At the DFT-r2SCAN level, AgLi2PSe2S2 (Fmm2, orthorhombic) shows a static relative permittivity of 8.3.
At the DFT-r2SCAN level, MgK2GeSe3S (Cm, monoclinic) shows a static relative permittivity of 7.9.
At the DFT-r2SCAN level, Ga2AgLiS4 (I-42m, tetragonal) shows a static relative permittivity of 8.2.
At the DFT-r2SCAN level, Li2ClBr (P-4m2, tetragonal) shows a static relative permittivity of 4.6.
According to r2SCAN+D3(BJ)-ATM, sulfurous dichloride (P21/m, monoclinic) has a static relative permittivity of 3.5.
According to DFT-r2SCAN, Zn3HgMgS5 (R3m, rhombohedral) has a static relative permittivity of 10.0.
According to DFT-PBEsol, ScRbSe2 (R-3m, rhombohedral) has a static relative permittivity of 15.2.
According to DFT-r2SCAN, Li2HgBr4 (I-42m) (at 1.5 GPa) has a static relative permittivity of 6.6.
At the DFT-PBEsol level, Zn2CdBe2S5 (R3m, rhombohedral) (at 4 GPa) shows a static relative permittivity of 8.5.
According to r2SCAN+D3(BJ), SiN2 (Pa-3) has a static relative permittivity of 10.5.
According to DFT-PBEsol, Mg2PtO4 (Cmmm) has a static relative permittivity of 8.6.
According to DFT-PBEsol, In2Cd3Zn2S8 (F222, orthorhombic) (remark: doubtful) has a static relative permittivity of 10.2.
At the DFT-PBEsol level, ScPdAs (F-43m) (remark: doubtful) shows a static relative permittivity of 21.7.
At the DFT-r2SCAN level, AlLuLa2S6 (R3, rhombohedral) shows a static relative permittivity of 20.0.
At the DFT-PBEsol level, KHCl2 (I4/mcm, tetragonal) (on the lattice of KHBr2) shows a static relative permittivity of 19.1.
At the DFT-PBEsol level, PdSrO3 (P6322, hexagonal) shows a static relative permittivity of 10.8.
At the r2SCAN+D3(BJ)-ATM level, GaInLu2N4 (Amm2, orthorhombic) shows a static relative permittivity of 11.2.
At the DFT-PBEsol level, AlZnBO4 (I-4, tetragonal) (-1.6% biaxial strain in the (001) plane) shows a static relative permittivity of 6.9.
At the DFT-PBEsol level, Zn2SiO4 (I-42d) (at 3 GPa) shows a static relative permittivity of 9.9. Experiment gives Zn2SiO4 (willemite, R-3) at ambient pressure a static permittivity of 6.6 (ceramic, millimetre-wave frequency).
According to DFT-PBEsol, TiGa3AlO8 (Cm, monoclinic) (at 15 GPa) has a static relative permittivity of 37.4.
At the r2SCAN+D4 level, Li4HF3 (Pm-3m, cubic) (+2.25% shear strain between [110] and [001]) shows a static relative permittivity of 9.0.
At the DFT-r2SCAN level, GaInSSe2 (Cc, monoclinic) (-1.5% biaxial strain in the (010) plane, other dimensions held) shows a static relative permittivity of 10.9.
According to DFT-r2SCAN, YWN3 (R3c) has a static relative permittivity of 64.7.
According to DFT-r2SCAN, CsIrO2 (R-3m) has a static relative permittivity of 11.2.